free pair of neutral rubidium and technetium atoms, lowest-energy electronic solution found, vs. two non-interacting atoms by scalar-relativistic r2SCAN (remark: not checked against measurements) => interatomic potential at 0.8 Å 486.4 eV, interatomic potential at 0.9 Å 307.5 eV
the reaction Ti(CH3)2Cp2* → Ti(CH3)Cp2* + CH3* on Si-terminated C54-TiSi2(111) by rev-vdW-DF2 (remark: the barrier may be too low, as DFT didn't follow the whole path) => breaking Ti-C bond distance at the TS 2.84 Å, imaginary frequency of the transition state (magnitude, rigid slab) 70 cm-1, net adsorbate charge at the transition state from Bader analysis -0.33 e, ZPE correction to the forward barrier 0.00 eV
gaseous MnBr(CO), name: bromo(carbonyl)manganese by ωB97M-V//ωB97X-D3(BJ) (remark: not checked against measurements) => IP_vert 7.64 eV, first adiabatic ionization energy 7.10 eV
Al2O3/Ge(001) interface, Al atom (bonded to 4 O at 1.72 to 1.78 Å; 5.6 Å into the amorphous Al2O3 from the interface) in a stack by PBEsol ΔSCF on HSE06 geometries (remark: atoms' shifts narrowly missed their lab check; one small model of the interface; the frozen core made Al's shifts 12% off in test molecules) => ΔEB(Al 2p) referenced to the average line position inside the a-Al2O3 layer -0.51 eV, ΔEB(Al 2p, initial state) relative to the amorphous Al2O3 interior mean -0.51 eV, total minus initial-state Al 2p core-level shift (both relative to the mean line inside the amorphous Al2O3) 0.00 eV